DFT results

| Crystal | Space group | Functional | E_f [eV per atom] |
|---|---|---|---|
| ZrTe4 | P4/mcc | r2SCAN+rVV10 | -0.66 |
| Ti8Ge16O47Se | P1, no. 1 | HSE06 | -2.12 |
| Cu2CdGeTeSe3 | Cm, no. 8 | r2SCAN+rVV10 | -0.34 |
| Pb3Ta2S4 | P-3m1, no. 164 | vdW-DF3-opt2 | -0.82 |
| LaSc3Ge2 | P4/nmm | r2SCAN | -0.78 |
| PaS2Br | Cmcm | r2SCAN+rVV10 | -1.70 |
| BaAgZrSbO6 | P4/nmm, no. 129 | r2SCAN | -2.37 |
| Mg32TeSe25S6 | R3m | r2SCAN | -1.48 |